With rVV10, we obtain for the (11-20) face of trigonal ZrHf2C2N (P3m1, No. 156) (9.8 Å film) a DOS near E_F (about ±0.2 eV) of 0.338 states/eV per atom.
With HSEsol, we obtain for the (100) face of orthorhombic CdMg2Se2Te (Cmc2_1, No. 36) (13.0 Å film) a computed smallest valence-to-conduction band gap at the same k-point of 2.991 eV.